DFT results

1. a-SiO2 surface at a coverage of 4.1 OH/nm², band of the antisymmetric deformation of CH3 bonded to N (2 modes per cell) at the reacting site after the step (O)2Hf(NEtMe)2* + H2O → (O)2Hf(NEtMe)(OH)* + HNEtMe (earlier: Hf(NEtMe)4 binds at O-H and loses NEtMe as HNEtMe, then the grafted group loses NEtMe as HNEtMe to another O-H), 1.5 nm² supercell: r2SCAN+rVV10 (remark: such values missed their lab check in r2SCAN+rVV10; one small patch, and a learned potential made the glass; the product may have lower forms) harmonic vibrational frequency of the band's lowest mode 1464 cm⁻¹, harmonic frequency ω of the band's highest-frequency mode 1498 cm⁻¹
2. clean Si(111)-2×2 with adatoms, band of the umbrella of GeH3 bonded to Si (2 modes per cell) at the reacting site after the step Ge2H6(g) → GeH3* + GeH3* (at an adatom and the nearest rest atom (bare Si and bare Si)), 1.5 nm² cell: r2SCAN+rVV10 (remark: the product may have lower forms) intensity-weighted ⟨ν̃_harm⟩ 772 cm⁻¹, harmonic frequency with H replaced by D 554 cm⁻¹
3. H diffusion along the coincidence interface of Ir(111) with two sheets of graphene, supercell with 13:16 surface unit cells, rotation angle 13.9°, in-plane strains in graphene of -0.5% and -0.5%: rev-vdW-DF2 (remark: the same calculation in r2SCAN missed its lab check; an idealized interface) diffusion activation energy along [-101], including any defect formation 0.06 eV, diffusion activation energy along [1-21], including any defect formation 0.06 eV, change in diffusion activation energy from bulk to boundary (direction of lowest activation energy) -0.25 eV, Qgb,min − Q_bulk + E_seg -1.63 eV
4. (10-10) face of AlN whose topmost Al atoms each carry one NH2 and whose topmost N atoms each carry one H, band of the Al-N stretch of NH2 bonded to Al and Hf (mixed with the antisymmetric Al-N stretch of NH bonded to three Al; one mode per cell) at the reacting site after the step N-H* + HfCl4 → N-HfCl3* + HCl, 0.9 nm² supercell: r2SCAN+rVV10 (remark: noisy force constants; the product may have lower forms) Cartesian interatomic force constant along the bond 9.6 eV/Å², assigned motion's contribution to the vibrational band 64 %